Calculations on O<sub>i</sub><sup>0</sup> in Ga<sub>3</sub>PO<sub>7</sub> [R3m] (supercell of 33 atoms) with DFT-PBEsol yield a computed widest gap in the density of states around E<sub>F</sub> of 2.278 eV and a computed E<sub>LUMO</sub> − E<sub>HOMO</sub> of 2.278 eV.